compound  case  theory  remark  activation barrier (from the adsorbed state) [eV]  transition-state energy (relative to the separated reactants) [eV]  reverse barrier (from the adsorbed products) [eV]  overall barrier (largest rise from any state to a later one, desorption included) [eV]
hydrogen-terminated Si(001)-2×1 surface  reaction GeH3(g) + H* → GeH4(g) (abstraction by a radical) at a surface Si atom, periodic cell with a 2.36 nm² cross section  HSE06-D3(BJ)//r²SCAN+rVV10 with a ωB97M-V cluster correction  r2SCAN+rVV10 missed its lab check on barriers; a barrierless path may exist  0.23  -0.09  0.31  0.23
α-cristobalite SiO2(101) terminated by 4.9 non-geminal single silanol groups per nm²  reaction O-H* + GaMe3 → O-GaMe2* + CH4 (first ligand exchange), 1.63 nm² slab cell  ωB97M-V//r²SCAN+rVV10  r2SCAN+rVV10 missed its lab check on barriers  0.89  0.11  1.73  0.89